First-principles data

Calculations on an ordered substitutional alloy with Sb occupying 1/16 of the Si sites in Si (space group #227) (cell formula Si15Sb, SG F-43m, charge 0, tensile axis [111], other σij = 0) with r²SCAN yield a transverse strain perpendicular to the loading direction and to [1-10] at 1% tensile strain of -0.2 %, a transverse strain perpendicular to the loading direction and to [1-10] at 2.5% tensile strain of -0.6 %, a transverse strain perpendicular to the loading direction and to [1-10] at 5% tensile strain of -1.1 %, a transverse strain perpendicular to the loading direction and to [1-10] at 7.5% tensile strain of -1.4 %, a transverse strain perpendicular to the loading direction and to [1-10] at 10% tensile strain of -1.6 % and a transverse strain perpendicular to the loading direction and to [1-10] at 12.5% tensile strain of -1.8 %. Calculations on GaAs (space group #216) (constant hydrostatic P = 4 GPa, tension ∥ [100], other σij relaxed, σ and ε referenced to the state under P alone) with r²SCAN yield a transverse strain perpendicular to the loading direction and to [010] at 30% tensile strain of -6.6 % and a transverse strain perpendicular to the loading direction and to [010] at 32.5% tensile strain of -7.4 %.